Calculated properties

Q: What does r2SCAN give for F6 Li1 Sr1 Zn1 in P312 (biaxial ε_∥ = +0.75%, (0001) plane)?
A: The D(E) averaged from about 0.2 eV below to about 0.2 eV above E_F is 1.044 states/eV per atom, the ΔE vs. the undeformed cell is 0.418 meV atom⁻¹ and the ⟨σ_∥⟩ (tension positive) is 0.619 GPa.

Task: estimate the PBEsol result for Ag4 Ru1 Ti3 in P4/mmm.
Answer: D(E) averaged from about 0.2 eV below to about 0.2 eV above E_F 0.787 states/eV per atom, degree of spin polarisation around E_F 1.76 %, elastic tensor component C11 159.7 GPa, elastic tensor component C12 174.0 GPa, elastic tensor component C13 130.1 GPa and elastic tensor component C33 179.3 GPa